Simulation summary

compound; symmetry; case; functional; remark; result
monoclinic Al₃YN₄; Cm; Si-on-N substitution, chemically ordered alloy, 2a site, 4 Al neighbors, mean bond length 2.02 Å; r²SCAN; this charge state isn't settled; "r_min(Si–Al), charge state q = 0 2.41 Å; off-center distance of the Si dopant, charge state 0 0.23 Å; r_min(Si–Al), charge state q = -1 2.36 Å; off-center distance of the Si dopant, charge state -1 0.15 Å"
cubic aluminium arsenide; -; Si-on-As substitution; HSE; -; "r_min(Si–Al), charge state q = 0 2.42 Å; off-center distance of the Si dopant, charge state 0 0.06 Å"
In3AlAs4; P-43m; Si on As's site, an ordered alloy; DD-RSH-CAM; -; "r_min(Si–Al), charge state q = 0 2.44 Å; off-center distance of the Si dopant, charge state 0 0.09 Å"
zinc-blende aluminum monophosphide; F-43m; Si-on-P substitution; HSE; -; "r_min(Si–Al), charge state q = +1 2.44 Å; off-center distance of the Si dopant, charge state +1 0.09 Å; r_min(Si–Al), charge state q = 0 2.40 Å; off-center distance of the Si dopant, charge state 0 0.09 Å"